crystal, system, functional, remark, result
substitutional Ti on the Ni site in amorphous Ni₅₀Ta₅₀, mean over sites, RPBE on r²SCAN geometries, not checked against measurements; a learned potential made the glass; only 2 sites gave a value, "formation energy of the substitutional atom, bulk Ti and Ni references 0.52 eV"
4H-SiC, "substitutional vanadium impurity at the silicon site paired with interstitial fluorine, 4H polytype, charge 0, on the Si site with 4 C at 1.89 to 1.90 Å, atom: F with 2 Si at 1.88 Å, 1 V at 1.90 Å and 6 C at 2.26 to 2.31 Å, part of the defect", r²SCAN ΔSCF, "such values missed their lab check, which had only other elements", "ΔE_B(F 1s) relative to F_C (q = +1) -2.33 eV; initial-state component of the F 1s XPS chemical shift, referenced to fluorine substituting for carbon in the +1 charge state -2.20 eV; final-state screening term in ΔE_B(F 1s) relative to F_C(q = +1) -0.13 eV"